Simulation summary

Task: estimate the r2SCAN+rVV10//rev-vdW-DF2 result for the Langmuir–Hinshelwood step MoO₂Br₂* + Si* → MoO₂Br* + SiBr* on the (110) surface of Mo precovered with 10.7 Si per nm² (supercell area of 1.12 nm²) (remark: the same calculation in rev-vdW-DF2 missed its lab check on clean surfaces' barriers; the surface itself rearranges; only an estimate, as no saddle converged).
Answer: energy of the transition state less that on the clean surface, both relative to the gas 2.80 eV

Task: estimate the r2SCAN+rVV10//rev-vdW-DF2 result for the reaction cyclo[C(C)CCHC(CC)CHCH]* → CCHC(CC)CHCHCC* on Ru(0001) precovered with 9.8 O per nm² (1.02 nm² cell) (remark: the same calculation in rev-vdW-DF2 missed its lab check on clean surfaces' barriers).
Answer: energy of the transition state less that on the clean surface, both relative to the gas 3.75 eV

Q: What does RPBE//rev-vdW-DF2 give for the reaction RhCp(CO)2* → Rh(cyclo[CCHCHCHCH])(CO)2* + H* on Rh(111) precovered with 1.3 (Cp) per nm² (1.57 nm² cell) (remark: the barrier may be too high, as the path starts above the reactants' lowest state; the clean surface's value is doubtful)?
A: The energy of the transition state less that on the clean surface, both relative to the gas is 0.14 eV.